{"formula": "SrZn2Al2", "sg": "P4/mmm, #123", "xc": "hybrid DFT (HSE06)", "enthalpy of formation [eV atom⁻¹]": -0.24}